DFT results

monoclinic Al8 Mo2 Ti1 (space group Cm), Cr replacing Mo (next to 12 Al), 1 of 10 replaced; HSE06 (remark: doubtful: it includes the strain energy of another functional's geometry); substitution energy: 2.0 eV
Zr3O (space group P6322), Pb substituting for Zr, 1 in 18; vdW-DF2 (remark: doubtful: it includes the strain energy of another functional's geometry); substitution energy: 1.5 eV